Calculated properties

Compound; Symmetry; Functional; Result
Ca4Ta2O9; P6_3/m; r2SCAN meta-GGA; average volume per atom 14 Å^3/atom
Ni4Cu3In; Pmma; r2SCAN meta-GGA; magnetic moment per atom 0.0 μB per atom
Pb2OClF; Cmme; r2SCAN shifted to the HSE06 gap; "n(0) 2.11; electronic contribution to the dielectric constant 4.45; n(589 nm) 2.18; long-wavelength birefringence 0.027; optical anisotropy Δn (589 nm) 0.033; Abbe value 21"
C17H16BrNO3S; P-1; r2SCAN+rVV10; "average Bader charge of C 0.07 e; average Bader charge of H 0.06 e; average Bader charge of O -1.29 e; average Bader charge of N -1.43 e; average Bader charge of S 3.17 e; average Bader charge of Br -0.09 e"
NbMo5; C2/m; r2SCAN meta-GGA; "intensity reflection coefficient at 450 nm 61 %; intensity reflection coefficient at 550 nm 59 %; intensity reflection coefficient at 633 nm 61 %; intensity reflection coefficient at 650 nm 61 %"
Sc3Mg2Pd2; C2/m; r2SCAN meta-GGA; "elastic stiffness constant C44 35.7 GPa; elastic stiffness constant C55 29.6 GPa; elastic stiffness constant C66 40.7 GPa; elastic stiffness constant C15 -3.6 GPa; elastic stiffness constant C25 2.2 GPa; elastic stiffness constant C35 14.2 GPa"
MnAuTe2; P2_1/m; HSE06 hybrid DFT; calculated band gap Eg 0.0 eV
Eu3GaO6; Cmc2_1; r2SCAN shifted to the HSE06 gap; "n(0) 2.02; electronic contribution to the dielectric constant 4.10; n(589 nm) 2.11; long-wavelength birefringence 0.054; optical anisotropy Δn (589 nm) 0.069; Abbe value 12"